DFT results

1. Be-Si co-doped wurtzite GaN with 12.5% Be and 12.5% Si on the cation sites, zero external stress, random alloy modelled by one Ga36Be6Si6N48 SQS: r2SCAN+rVV10 mean atomic charge of Ga from Bader analysis 1.67 e
2. planar-constrained hexagonal h-GaN with 8.33% of the cations replaced by Ca and 8.33% by Si, Ga40Ca4Si4N48 SQS supercell, one configuration, coherent with wurtzite (0001) at 0% biaxial strain: r2SCAN+rVV10 mean atomic charge of Ga from Bader analysis 1.68 e, mean atomic charge of Ca from Bader analysis 1.39 e, mean atomic charge of Si from Bader analysis 3.12 e, mean atomic charge of N from Bader analysis -1.77 e
3. wurtzite GaN with Ca on 16.7% of the cation sites and Zr on 16.7% of the cation sites, (0001) film at 0% biaxial strain, one quasi-random Ga32Ca8Zr8N48 cell: r2SCAN+rVV10 mean atomic charge of Ga from Bader analysis 1.63 e, mean atomic charge of Ca from Bader analysis 1.45 e, mean atomic charge of Zr from Bader analysis 2.27 e, mean atomic charge of N from Bader analysis -1.70 e
4. layered hexagonal (held flat) GaN with Ca on 8.33% of the cation sites and Hf on 8.33% of the cation sites, clamped to the wurtzite phase's (0001) plane at -2% biaxial strain, one quasi-random Ga40Ca4Hf4N48 cell: r2SCAN+rVV10 mean atomic charge of Ga from Bader analysis 1.66 e, mean atomic charge of Ca from Bader analysis 1.40 e, mean atomic charge of Hf from Bader analysis 2.37 e, mean atomic charge of N from Bader analysis -1.70 e